First-principles data

| Crystal | Space group | Theory | Remark | Maximum zone-center phonon frequency (no LO-TO splitting) [cm-1] |
|---|---|---|---|---|
| WMoC | P3m1, trigonal | PBEsol | without LO-TO splitting | 636 |